Computed values

1. SiO2 (amorphous, dried, strained and exposed Si, free OH: 1.4/nm²), N atom (bonded to 3 Si, and to Si of the surface) of intact adsorbed trisilylamine, surface coverage 0.69 nm⁻²: PBEsol ΔSCF on r2SCAN+rVV10 geometries (remark: its lab check passed, but had no case like this; one small patch, and a learned potential made the glass; the surface is metastable, as it has a lower form; at best metastable, as a reacted form is lower) core-level N 1s binding energy (from the vacuum level of the adsorbate-free surface, calibrated to one measured line) 405.41 eV
2. InGaZnO4 (P2/m), V_Zn–Mg_Zn complex, Ga and Zn ordered in rows, charge -1, spin 1/2, about C1 symmetry, nucleus: O with 1 Ga at 1.89 Å and 1 Zn at 1.99 Å, with the most spin: HSE06 (remark: this charge is never the stable one) isotropic ¹⁷O hyperfine coupling a -47.7 MHz, axial ¹⁷O hyperfine coupling b (A∥ = a + 2b) -127 MHz, quadrupole coupling eQVzz/h of ¹⁷O -13.8 MHz, field-gradient asymmetry η 0.40, net spin on the atom (in its Voronoi cell) 0.851 electrons, net s spin on the atom (in its PAW sphere) 0.012 electrons